Simulation summary

PBEsol predicts that SrPbF6 (Fm-3m, No. 225) has a bulk modulus B0 of 47 GPa.
DD-PBE0 gives InFBrI (R3m, No. 160) a calculated Eg^dir of 1.988 eV.
PBEsol gives HfNb2N (P4/nmm) (+2% biaxial strain in the (001) plane) (remark: doubtful: the average over energy may be far from the value at the Fermi level itself, and can even change the other way) a near-Fermi-level density of states (DOS, window half-width ≈ 0.2 eV) of 0.690 states/eV per atom.
vdW-DF2 predicts that Ba5P4 (Cmce) (+3% biaxial strain in the (001) plane, other dimensions held) has a calculated Eg^dir of 1.088 eV.
rVV10 gives ZnGa2GeO6 (P-3m1) a lowest optical phonon frequency at Γ (imaginary shown as negative) of 44.46 cm^-1.
PBEsol predicts that Zr3SiS (Cmcm) has a volume per atom of 18.8 Å³/atom.
r²SCAN gives Co2Ir (P-6m2, No. 187) (remark: not the ground state; doubtful) a stiffness matrix element C44 of 102.9 GPa, a Hill-averaged Poisson ratio of 0.317, a longitudinal sound velocity vl (polycrystalline) of 5.415 km/s, an isotropic aggregate VS of 2.801 km/s and a θD^el of 404.7 K.
HSE06 gives SnCdZnO3 (P-3m1, No. 164) a ΔEf of -0.92 eV/atom.
optB88-vdW predicts that MgSiSb2 (Pna21, No. 33) has a volume per atom of 31.6 Å³/atom.
PBEsol predicts that Sr2SnBi2 (Cmc21) has a lowest optical phonon frequency at Γ (imaginary shown as negative) of 24.20 cm^-1.
PET-MAD-S 1.6 (machine-learned potential) predicts that PbSi2Ge2 (Cm, No. 8) has a volume per atom of 24.9 Å³/atom.
rMS-RPBEl gives HfNi5 (F-43m, No. 216) a calculated band gap Eg of 0.00 eV.